First-principles data

| compound | space group | theory | result |
|---|---|---|---|
| Hf2RhPd | C2/m | DFT-r2SCAN | ε_2^inter(3 eV) 13; ε_2^inter(5 eV) 13 |
| Hf3N6Sc2Ti | C2/m | DFT-r2SCAN | ε_2^inter(0.5 eV) 83; ε_2^inter(0.75 eV) 56; ε_2^inter(1 eV) 19; ε_2^inter(1.25 eV) 8.6; ε_2^inter(1.5 eV) 4.8; ε_2^inter(2 eV) 2.2 |
| Cu3S3Tl | Pm-3n | DFT-r2SCAN | ε_2^inter(3 eV) 3.4; ε_2^inter(5 eV) 6.4 |
| Ir2SnSi | Pmmn | DFT-r2SCAN | ε_2^inter(0.5 eV) 25; ε_2^inter(0.75 eV) 13; ε_2^inter(1 eV) 14; ε_2^inter(1.25 eV) 19; ε_2^inter(1.5 eV) 22; ε_2^inter(2 eV) 15 |